DFT results

Within vdW-DF-C09, LaInTeSe (Pm) is found to have a calculated band gap of 0.2 eV.
Within DFT (LDA), TaI3Br (C2/m) (remark: doubtful: the gap is so narrow that the bands may be crossed or inverted) is found to have a calculated smallest direct gap of 0.139 eV.
Within PET-OMat-S+D3(BJ) (machine-learned potential), hexagonal SnSSe (P6_3mc, No. 186) (under biaxial strain of +1% in the (0001) plane) is found to have a volume of 24 Å³/atom.
PtS (P42/mmc) (+1.5% biaxial strain in the (001) plane) was studied in HSE06@PBE, where its calculated band gap equals 1.6 eV. Measurements on unstrained PtS (P42/mmc) find a band gap of 0.64 eV (thermal gap).
Within GLLB-SC, NaS (Cmce) (+1.5% shear strain between [100] and [010]) is found to have a mean electron effective mass of 0.83 m_e.
Within rev-vdW-DF2+U, monoclinic Al2Zn2SiGeO8F2 (C2, No. 5) is found to have a hole mass (harmonic mean over directions) of 2.794 m_e.
Within DFT-r2SCAN, tetragonal Ga2Pd9Ta (P4/mmm, No. 123) is found to have a volume of 15 Å³/atom.
NpNi2 (Fd-3m) was studied in r²SCAN+SOC, where its density of states within about 0.2 eV of the Fermi level equals 1.267 states/eV per atom, its largest spin moment on one atom equals 3.349 μB and its largest orbital moment on one atom, in size equals 2.133 μB.